Simulation summary

We ran r2SCAN on Sn$_{5}$In$_{5}$Ca$_{2}$ [P-1, #2] and found that its unscreened plasma energy of the conduction electrons is 4.90 eV, its lowest bare plasma energy over all polarisations is 4.13 eV, its lowest bulk plasmon energy is 12.17 eV, its Q$_{LSP}$ (−ε′/ε″) at 633 nm is 0.95, its total solar absorptance of an opaque surface is 22 % and its daylight transmittance of a 10 nm film is 18 %.
We ran r2SCAN on CuLaGeF [P4/nmm, #129] and found that its unscreened plasma energy of the conduction electrons is 3.44 eV, its lowest bare plasma energy over all polarisations is 0.53 eV, its lowest bulk plasmon energy is 1.31 eV, its width of the transparent region above the plasmon frequency is 0.00 eV, its total solar absorptance of an opaque surface is 57 % and its daylight transmittance of a 10 nm film is 26 %.
We ran r2SCAN on PtCoHfMg [F-43m, #216] and found that its unscreened plasma energy of the conduction electrons is 4.05 eV, its lowest bulk plasmon energy is 14.21 eV, its total solar absorptance of an opaque surface is 48 %, its daylight transmittance of a 10 nm film is 24 % and its absorptive part ε$_{2}$ of the interband dielectric function averaged from 800 to 2500 nm is 21.
When Ga$_{5}$In$_{7}$ [Pmm2, #25] is calculated with r2SCAN, the unscreened plasma energy of the conduction electrons is 8.86 eV, the lowest bare plasma energy over all polarisations is 7.99 eV, the lowest bulk plasmon energy is 11.86 eV, the Q$_{LSP}$ (−ε′/ε″) at 633 nm is 2.7, the total solar absorptance of an opaque surface is 9 % and the daylight transmittance of a 10 nm film is 12 %.